- Mn-decorated Σ9 (114)[1-10] symmetric tilt grain boundary in fcc Ir, occupying Ir lattice sites, 3.19 solutes per nm²: LDA + Landauer transport (remark: the same calculation in r2SCAN missed its lab check on pure metals' clean boundaries; a lower structure may exist; what a magnetic solute adds depends strongly on the functional; may not be converged) change in specific resistance relative to the clean grain boundary 0.080 fΩ m², specific resistance 0.619 fΩ m², mean electron reflection probability 56.2 %, area-normalised Landauer conductance, G/A 0.9074 ×10¹⁵ S/m²